Calculated properties

DFT-r2SCAN run on chalcopyrite MgSnP2 finished: ionisation energy of a hydrogen-like donor = 21.6 meV, effective donor Bohr radius a_D = 31.3 Å, total (electronic + ionic) dielectric constant ε_0 for screening of a point charge = 10.6
r²SCAN+rVV10 run on Mg3In2Se6 in R-3m finished: ionisation energy of a hydrogen-like donor = 15.4 meV, effective donor Bohr radius a_D = 37.1 Å, total (electronic + ionic) dielectric constant ε_0 for screening of a point charge = 12.6
DFT-r2SCAN run on chalcopyrite CdGeP2 in I-42d finished: ionisation energy of a hydrogen-like donor = 8.3 meV, effective donor Bohr radius a_D = 65.4 Å, total (electronic + ionic) dielectric constant ε_0 for screening of a point charge = 13.2
DFT-r2SCAN run on BaSi7P10 in P1 finished: ionisation energy of a hydrogen-like donor = 34.9 meV, effective donor Bohr radius a_D = 14.6 Å, total (electronic + ionic) dielectric constant ε_0 for screening of a point charge = 13.7
DFT-r2SCAN run on SrCaLaSbO6 in P-1 finished: ionisation energy of a hydrogen-like donor = 45.73 meV, effective donor Bohr radius a_D = 8.0 Å, total (electronic + ionic) dielectric constant ε_0 for screening of a point charge = 20.1
DFT-r2SCAN run on Li2ZnSnS4 in Pc finished: ionisation energy of a hydrogen-like donor = 127.3 meV, effective donor Bohr radius a_D = 7.8 Å, total (electronic + ionic) dielectric constant ε_0 for screening of a point charge = 7.4
DFT-r2SCAN run on InAlO3 in P63/mmc finished: ionisation energy of a hydrogen-like donor = 51.3 meV, effective donor Bohr radius a_D = 14.2 Å, total (electronic + ionic) dielectric constant ε_0 for screening of a point charge = 9.8
DFT-r2SCAN run on chalcopyrite ZnSnP2 in I-42d finished: ionisation energy of a hydrogen-like donor = 8.5 meV, effective donor Bohr radius a_D = 66.5 Å, total (electronic + ionic) dielectric constant ε_0 for screening of a point charge = 12.8